Formula, Space group, System, Functional, Remark, Result
Hf, No. 194, "one fluorine atom captured by a single vacancy, vacancies in equilibrium, under 1 bar each of HF and H2, if no compound forms", PBEsol on rescaled r²SCAN geometries, not checked against measurements, log10 of the equilibrium concentration of dissolved F in atoms per host atom at 100 °C -16.4; log10 of the equilibrium concentration of dissolved F in atoms per host atom at 400 °C -10.7; log10 of the equilibrium concentration of dissolved F in atoms per host atom at 800 °C -7.9
phosphosilicate glass with one P to eight Si (modelled as Si32P4O74), -, "reaction P=O + HCl → P(Cl)-OH of one molecule with one P=O bond, at one 1.45 Å bond picked for a low transition state, with the attacked P bonded to 4 O, and the double bond's O to 1 P", PBE0-D3(BJ) on r²SCAN+rVV10 geometries, "barely checked against measurements; the glass is a bond-switching model; probably about 0.2 eV too low, to judge by coupled cluster on molecules; the highest of 2 saddles", saddle-point energy (isolated molecule + pristine glass taken as zero) 0.83 eV; activation energy relative to the molecule's lowest-energy state next to the bond 1.15 eV
gas-phase dissociative electron attachment e⁻ + SbH2(NHtBu) → SbH(NHtBu)⁻ + H, -, -, r²SCAN-D4//ωB97X-D3(BJ), not checked against measurements, thermodynamic threshold (T = 0 K) 1.52 eV
elementary step cyclo[CCH(O)CHCHCH]* → cyclo[C(O)CCHCHCH]* + H* on the Cu(111) surface, -, -, harmonic transition-state theory on r²SCAN+rVV10//rev-vdW-DF2, the same calculation in rev-vdW-DF2 missed its lab check on barriers, "log₁₀ of the forward rate constant k_f (s⁻¹) at 200 °C 10.3; log₁₀ of the forward rate constant k_f (s⁻¹) at 300 °C 10.8; log₁₀ of the forward rate constant k_f (s⁻¹) at 400 °C 11.2; 300 °C reverse rate constant per site at unit coverages, log10(k/s⁻¹) 5.8"
"fluorinated α-Al2O3(0001), with 15.3 bridging F per nm², then modified (O replaced by 2 F: 0.7 per nm²)", -, "recoil ejection of F from the surface, kick along the outward normal to the F atom, which has 1 F-Al bond to the surface and is outermost, 1.37 nm² cell at 0 K, one trajectory after a recoil of 8.38 eV", r²SCAN molecular dynamics, -, sphere-integrated magnetic moment on the F after 6.11 fs 0.00 μ_B; sphere-integrated magnetic moment on the F after 13.46 fs 0.00 μ_B; sphere-integrated magnetic moment on the F after 21.12 fs 0.32 μ_B; sphere-integrated magnetic moment on the F after 32.84 fs 0.50 μ_B; sphere-integrated magnetic moment on the F after 47.78 fs 0.57 μ_B; sphere-integrated magnetic moment on the F after 65.56 fs 0.63 μ_B
bulk BP (F-43m) in which C substitutes for 3.12% of the P (N_C = 1.3×10²¹ cm⁻³), -, "periodic array of neutral dopants, at the undoped r2SCAN lattice, no spin-orbit coupling", HSE06 on r²SCAN geometries, not checked against measurements, Fermi energy measured down from the top of the valence band in the dopant-free host with as many holes and a uniform neutralizing background 0.365 eV
interstitial O atom in the subsurface layers of the Co/Si-terminated CoSi(100) slab, -, "the most weakly bound atom of an adsorbed layer of 10.3 O atoms/nm² (8 per cell), with the others left on the surface, most stable site 2.15 to 4.3 Å deep", rev-vdW-DF2, "this method missed its lab check on pure metals; reference state: metastable, as a structure with a displaced host atom lies lower", energy difference ΔE with respect to O at the surface adsorption site 2.74 eV
"magnesium and molybdenum co-doped tetragonal-phase HfO2 (P42/nmc), at 3.12% and 3.12% of cation sites, respectively", -, "stress-free, one quasi-random Hf30MgMoO64 cell", r²SCAN+rVV10, not checked against measurements, computed band gap (counting any defect levels) 2.51 eV
HfO2, Pca21, "C on O's site, charge +1, at a 4-fold site of O, C1 symmetry, local vibrational mode: the only one, mainly a stretch of O-C", r²SCAN, "its lab check passed, but had no case like this", harmonic vibrational frequency shift on substituting ¹³C for the defect's ¹²C -22.3 cm⁻¹; ¹⁶O → ¹⁸O isotope shift of the harmonic frequency for an O atom 1.46 Å from the defect C atom -17.4 cm⁻¹
W at the coincidence boundary between Rh (111) and hexagonal wurtzite AlN (000-1) terminated by N, -, "one solute atom per 0.75 nm², matched at 4:3 surface cells, rotated by 30°, AlN strained by -0.1% and -0.1%", r²SCAN, "not checked against measurements; an idealized interface, with no sites tried inside the AlN", "E_seg,min (from a bulk Rh substitutional site, negative if bound) -0.27 eV"
InAlP2, No. 115, "phosphorus-site iodine (I_P), with the pure elements as reservoirs", HSE, not checked against measurements, "E_form (E_F at midgap) 1.80 eV; defect charge state q (E_F at midgap) 2 e; E_f(q = +2, E_F = E_VBM) -0.46 eV; E_f(q = 0, E_F = E_VBM) 3.16 eV"
amorphous gallium zinc oxide with an atomic Ga:Zn ratio of 1:1, -, "O atom (neighbours Ga at 1.93 Å (which has 4 O), Zn at 1.94 Å (4 O), Ga at 2.00 Å (3 O), Zn at 2.07 Å (4 O); 1.7 Å from the defect) at an O vacancy (charge 0; the missing O was bonded to 2 Ga and 1 Zn; nearest metals Ga at 1.4 Å, Zn at 1.8 Å, Ga at 2.0 Å, Zn at 3.1 Å and Zn at 3.2 Å)", r²SCAN with a full core hole, such values missed their lab check; a learned potential made the glass, "O K-edge absorption onset shift relative to the same atom without the defect 0.27 eV; O K-edge XANES centroid shift (same atom, with defect minus without) 0.44 eV"
C diffusion in Mo (bulk), -, -, r²SCAN, this method missed its lab check, energy of substitutional C relative to the lowest-energy C configuration there 1.39 eV; energy of the C interstitial relative to the lowest-energy C configuration there 0.00 eV
6-atom magnesium cluster adsorbed on the α-cristobalite SiO2(101) surface bearing 2.4 trimethylsiloxy and 2.4 OH groups per nm², -, "lowest form found, unreacted with the surface", GGA-PBEsol, the same calculation in r2SCAN+rVV10 missed its lab check; may include a change of the surface itself; an atom lies within the surface; includes a change of depth between the clusters; rests on an intact structure that is metastable against reacting with the surface, reaction energy for dissociation into adsorbed fragments of 4 and 2 atoms 1.13 eV
amorphous-phase Zr2Al2O7, -, "reaction Al-O + HCl → Al-Cl + H-O of one molecule with one Al-O bond, at one 1.74 Å bond picked for a low transition state, with the attacked Al bonded to 4 O, and the leaving O to 2 Al and 1 Zr at angles of 115° and 129° to the bond", r²SCAN on r²SCAN+rVV10 geometries, the same calculation in r2SCAN+rVV10 missed its lab check on reaction energies; a learned potential made the glass; other bonds change too; the search is unsure in glasses with a metal; the molecule splits at another bond first; the attacked bond doesn't fully break, energy of the product minus that of the free molecule plus the empty glass 0.35 eV
cubic BAs, -, "interstitial chlorine (Cl_i), charge +1, no free-carrier scattering", PBEsol (partly with r²SCAN force constants) + T-matrix and Boltzmann transport, "the same calculation in r2SCAN missed its lab check on dopants that give free carriers; from a small supercell, whose images affect the defect strongly; rough, as an atom is too loosely held to be harmonic", n_defect for a 10% reduction in κ_L at 300 K 6.3e+17 per cm³; n_defect for a 50% reduction in κ_L at 300 K 6.6e+18 per cm³
wurtzite-type ZnO with sodium substituted on 25% and indium on 25% of the cation sites, -, "stress-free, one quasi-random Zn24Na12In12O48 cell", HSE, not checked against measurements, "open-circuit LA velocity along c, v_L^D 5.02 km s⁻¹"
β-Si3N4, No. 176, "pair made of silicon-site germanium and silicon-site hafnium (Ge_Si–Hf_Si), charge -1, spin 1/2, about C1 symmetry, nucleus: Si with 4 N at 1.65 to 1.74 Å, 3.09 Å from the atom with the most spin", DD-PBE0 on HSE06 geometries, this charge is never the stable one; the isotropic part lacks core polarization, isotropic part of the ²⁹Si hyperfine tensor -56.3 MHz; ²⁹Si anisotropic hyperfine parameter b (with A∥ = a + 2b) -2.96 MHz
interstitial H at the Σ5 (310)[001] symmetric tilt grain boundary in θ-CuAl2, -, 1.1 solute atoms per nm², LAK + Landauer transport, the same calculation in r2SCAN missed its lab check on pure metals' clean boundaries; may include another fault beside the boundary; the solute hardly binds there; the solute's site lies off the boundary plane; may not be converged, added area-specific resistance vs. the undoped boundary 0.039 fΩ m²; specific resistance 0.563 fΩ m²; R̄ 33.9 %; conductance per area from the Landauer formula 0.6020 ×10¹⁵ S/m²
clean Ge(111)-2×2 with adatoms, -, "reaction AsCl3(g) → AsCl2* + Cl* (dissociative adsorption; AsCl2 goes to the Ge rest atom and Cl to the Ge adatom) at an adatom and the nearest rest atom (bare Ge and bare Ge), 1.66 nm² cell", r²SCAN+rVV10, -, ΔZPE_ads before reaction 0.00 eV; ZPE(product) − ZPE(separated reactants) 0.03 eV
perovskite modification of KNbO3, -, "(110) film at +2% biaxial strain, space group Cm, pseudocubic axes a ≤ b", PBEsol on r²SCAN+rVV10 geometries, not checked against measurements; functionals give different space groups; one mode may be slightly unstable, "average BEC of K along a 1.16 e; bb component of the Born effective charge tensor averaged over K sites 1.16 e; avg. K Born effective charge (BEC, cc component) 1.18 e; average BEC of Nb along a 7.83 e; bb component of the Born effective charge tensor averaged over Nb sites 7.83 e; avg. Nb Born effective charge (BEC, cc component) 6.98 e"
reaction Co(tmeda)Cl2* → Co(CH3N(CH3)CH2CHN(CH3)CH3)Cl2* + H* on Co/Si-terminated CoSi2(110), -, tmeda: tetramethylethylenediamine, optB88-vdW//rev-vdW-DF2, this method puts whole depositions too far uphill, Δ_rE for separately adsorbed species 0.12 eV
post-reaction complex of the ligand exchange SiF2(CH3)2 + Al(CH3)3 → SiF(CH3)3 + Al(CH3)2F in the gas phase, -, singlet, ωB97M-V//ωB97X-D3(BJ), not checked against measurements, "H(298 K) − ΣH(free reactants, 298 K) -109.8 kJ mol⁻¹"
one H dopant at a first-layer Pd lattice site of the Pd(100) slab, -, "H sits at the side of the vacancy, whose formation is included", rev-vdW-DF2, -, H height above the topmost atoms of the clean surface 0.11 Å; shift of H from its lattice site 2.16 Å; distance between H and the closest Pd atom 1.80 Å; Bader net atomic charge Q(H) -0.07 e; maximum atomic displacement d_max in the host 0.07 Å